We ran DFT (r2SCAN) on monoclinic Ti3Nb2C4 [C2/m] and found that its imaginary dielectric function ε2 (interband only) at 3 eV is 15 and its imaginary dielectric function ε2 (interband only) at 5 eV is 10.
When hexagonal Ca3Ag2AuIn3 [P-62m] is calculated with DFT (r2SCAN), the imaginary dielectric function ε2 (interband only) at 0.5 eV is 65, the imaginary dielectric function ε2 (interband only) at 0.75 eV is 61, the imaginary dielectric function ε2 (interband only) at 1 eV is 29, the imaginary dielectric function ε2 (interband only) at 1.25 eV is 25, the imaginary dielectric function ε2 (interband only) at 1.5 eV is 21 and the imaginary dielectric function ε2 (interband only) at 2 eV is 17.
When cubic V6MoAl [Pm-3] is calculated with DFT (r2SCAN), the imaginary dielectric function ε2 (interband only) at 3 eV is 20 and the imaginary dielectric function ε2 (interband only) at 5 eV is 11.
We ran DFT (r2SCAN) on BaSrPdAu [Amm2] and found that its imaginary dielectric function ε2 (interband only) at 3 eV is 7.1 and its imaginary dielectric function ε2 (interband only) at 5 eV is 4.3.
When La4Ni2In3 [P2/m] is calculated with DFT (r2SCAN), the imaginary dielectric function ε2 (interband only) at 3 eV is 12 and the imaginary dielectric function ε2 (interband only) at 5 eV is 7.0.
When orthorhombic Mg2Ag3Ga3 [Pmmm] is calculated with DFT (r2SCAN), the imaginary dielectric function ε2 (interband only) at 0.5 eV is 131, the imaginary dielectric function ε2 (interband only) at 0.75 eV is 69, the imaginary dielectric function ε2 (interband only) at 1 eV is 42, the imaginary dielectric function ε2 (interband only) at 1.25 eV is 24, the imaginary dielectric function ε2 (interband only) at 1.5 eV is 18 and the imaginary dielectric function ε2 (interband only) at 2 eV is 17.
When tetragonal V5W4Pd [P4/mmm] is calculated with DFT (r2SCAN), the imaginary dielectric function ε2 (interband only) at 0.5 eV is 119, the imaginary dielectric function ε2 (interband only) at 0.75 eV is 80, the imaginary dielectric function ε2 (interband only) at 1 eV is 63, the imaginary dielectric function ε2 (interband only) at 1.25 eV is 46, the imaginary dielectric function ε2 (interband only) at 1.5 eV is 34 and the imaginary dielectric function ε2 (interband only) at 2 eV is 23.
When Rh4Cu5 [I4/mmm] is calculated with DFT (r2SCAN), the imaginary dielectric function ε2 (interband only) at 3 eV is 13 and the imaginary dielectric function ε2 (interband only) at 5 eV is 5.1.